| crystal | space group | theory | remark | result |
|---|---|---|---|---|
| Al2 Ni1 | #164 | SevenNet-0 (machine-learned potential) | without LO-TO splitting | ω_max(Γ) 394 cm-1 |
| CrB-type CaSi | Cmcm | r²SCAN | - | near-Fermi-level density of states (DOS, window half-width ≈ 0.2 eV) 0.381 states/eV per atom; ⟨vF⟩ 3.928 10⁵ m/s |